{"compound": "La2Ir4Ga3Ge", "space_group": "P-4m2, No. 115", "method": "DFT (r2SCAN)", "number of electrons in occupied 4p states per Ge atom": 2.6, "normalized first moment of the occupied Ge 4p projected density of states about E_F [eV]": -3.88}
{"compound": "C14H10BrMnN2O3S", "space_group": "P-1", "method": "r²SCAN+rVV10", "number of electrons in occupied 4p states per Br atom": 5.6, "mean energy of the filled bromine 4p states measured from the valence band edge [eV]": -1.24}